{"compound": "Ia-3 phase of In2O3 in which lanthanum substitutes for 6.25% of the indium atoms (1.9×10²¹ dopants per cm³)", "system": "periodic array of neutral dopants, site beside 6 O, at the undoped r2SCAN lattice, site symmetry 2", "method": "r²SCAN", "remark": "not checked against measurements; another form is close in energy, and other methods may prefer it", "average La nearest-neighbor distance [Å]": 2.361, "smallest first-neighbour distance around lanthanum [Å]": 2.291, "length of the longest bond between lanthanum and its nearest neighbours [Å]": 2.420, "displacement of the La atom from its ideal lattice site [Å]": 0.03, "mean nearest-neighbour distance at the substitution site in the pristine host [Å]": 2.189, "mean linear strain ε_lin if the fixed-cell constraint were released [%]": 0.772}
{"compound": "InGaZnO4 (R3m) with La on 25% of the In sites (3.1×10²¹ cm⁻³)", "system": "crystal with Ga and Zn in separate layers, periodic array of neutral dopants, at the undoped r2SCAN lattice, site symmetry 3m", "method": "r²SCAN", "remark": "not checked against measurements", "average La nearest-neighbor distance [Å]": 2.358, "smallest first-neighbour distance around lanthanum [Å]": 2.350, "length of the longest bond between lanthanum and its nearest neighbours [Å]": 2.366, "displacement of the La atom from its ideal lattice site [Å]": 0.00, "mean nearest-neighbour distance at the substitution site in the pristine host [Å]": 2.188}